DFT results

monoclinic O2Zr (No. 14), Si_Zr–v_O complex, charge -1, spin 1/2, on the O site with 3 Zr at a mean 2.09 Å, about C1 symmetry, nucleus: Zr with 6 O at 2.03 to 2.31 Å and 1 Si at 2.77 Å, 2.77 Å from the atom with the most spin by DD-PBE0 on HSE06 geometries (remark: the isotropic part lacks core polarization) → axial ⁹¹Zr hyperfine coupling b (A∥ = a + 2b) -9.99 MHz